{"formula": "MgHg2ZnTe4", "sg": "#160", "case": "R3m order with 30% unlike pairs", "xc": "HSE06", "density ρ [g cm⁻³]": 6.235, "mean nearest-neighbour distance [Å]": 2.760, "lattice parameter a [Å]": 4.554, "length of lattice vector c [Å]": 89.08}
{"formula": "LuZrSi2", "sg": "#38", "xc": "r2SCAN", "density ρ [g cm⁻³]": 7.189, "mean nearest-neighbour distance [Å]": 2.627, "lattice parameter a [Å]": 3.770, "unit-cell parameter b [Å]": 3.915, "length of lattice vector c [Å]": 10.09, "mean bond length between the Zr site and its 7 nearest neighbours [Å]": 2.838}